DFT results

## wolframite-type ScTaO₄ (P2/c), substitutional molybdenum on the tantalum site, 1/4 substitution
HSE06 results
remark: doubtful
calculated widest band gap in the vicinity of the Fermi level: 2.134 eV

## Y₂Si₂O₇ (P2₁/m), substitutional antimony on the silicon site (site 1 of 2), 1/8 substitution
HSE06 results
calculated widest band gap in the vicinity of the Fermi level: 2.880 eV
calculated energy gap between occupied and unoccupied states: 2.074 eV
total magnetic moment per cell: 1 μB
largest atomic spin magnetic moment: 0.171 μB

## Cd₈S₂Se₅Te (Cm)
HSE06 results
calculated widest band gap in the vicinity of the Fermi level: 1.167 eV
calculated energy gap between occupied and unoccupied states: 1.167 eV

## RaSrHfSnO6 (F-43m), Ba substituting for Ra, 1 in 4
DD-RSH-CAM results
calculated widest band gap in the vicinity of the Fermi level: 6.784 eV
calculated energy gap between occupied and unoccupied states: 6.784 eV

## Fr₂AgInCl₆ (Fm-3m), substitutional oxygen on the chlorine site, 1/24 substitution
HSE06 results
remark: doubtful: the run may have ended in a false, metastable or unconverged electronic or spin state
calculated widest band gap in the vicinity of the Fermi level: 2.054 eV
calculated energy gap between occupied and unoccupied states: 0.000 eV
largest atomic spin magnetic moment: 0.807 μB

## HRhS2, As substituting for S (4-fold site) in a sheet, 1 in 16
HSE06 results
calculated widest band gap in the vicinity of the Fermi level: 0.907 eV
calculated energy gap between occupied and unoccupied states: 0.000 eV

## Sr₃NiIrO₆ (R-3c), substitutional aluminum on the nickel site, 1/4 substitution
HSEsol results
calculated widest band gap in the vicinity of the Fermi level: 1.555 eV
calculated energy gap between occupied and unoccupied states: 0.403 eV
total magnetic moment per cell: 9 μB
largest atomic spin magnetic moment: 1.717 μB

## ordered Cd₀.₅Hg₀.₅Te (P3₁21)
DD-PBE0 results
calculated widest band gap in the vicinity of the Fermi level: 1.305 eV
calculated energy gap between occupied and unoccupied states: 1.305 eV

## SrAl₄O₇ (C2/c), substitutional silver on the strontium site, 1/4 substitution
HSE06 results
calculated widest band gap in the vicinity of the Fermi level: 3.636 eV
calculated energy gap between occupied and unoccupied states: 1.674 eV
total magnetic moment per cell: 1 μB
largest atomic spin magnetic moment: 0.525 μB
observed: SrAl4O7 (C2/c): optical gap = 5.11 eV (powder, doped with 15% Dy3+, combustion synthesis, UV absorption)

## Na₂TlPO₄ (I-42m), substitutional sulfur on the oxygen site, 1/16 substitution
DD-RSH-CAM results
calculated widest band gap in the vicinity of the Fermi level: 5.542 eV
calculated energy gap between occupied and unoccupied states: 5.542 eV

## AgSbS₂ (P-1)
PBEsol results
calculated widest band gap in the vicinity of the Fermi level: 1.099 eV
calculated energy gap between occupied and unoccupied states: 1.099 eV
observed: AgSbS2 (phase not stated): band gap = 1.72 eV

## Na4LiI5 (R-3m)
PBEsol results
calculated widest band gap in the vicinity of the Fermi level: 3.668 eV
calculated energy gap between occupied and unoccupied states: 3.668 eV